Simulation summary

## wurtzite GaN [P63mc], Ca on Ga's site next to Cd on Ga's site, charge -1, spin 1/2, about Cs symmetry, nucleus: Ga with 4 N at 1.90 to 1.94 Å, 1.9 Å from the atom with the most spin, mean of 2 alike
DD-PBE0 on HSE06 geometries results
quadrupole coupling eQVzz/h of ⁶⁹Ga: 11.0 MHz
net spin on the atom (in its Voronoi cell): -0.005 electrons

## monoclinic gallium(III) oxide, Mo_Ga, charge +1, spin 1, on the Ga site with 6 O at a mean 2.00 Å, about C1 symmetry, nucleus: Ga with 4 O at 1.82 to 1.87 Å, 3.36 Å from the atom with the most spin
PBEsol on HSE06 geometries results
quadrupole coupling eQVzz/h of ⁶⁹Ga: 19.2 MHz
net spin on the atom (in its Voronoi cell): 0.008 electrons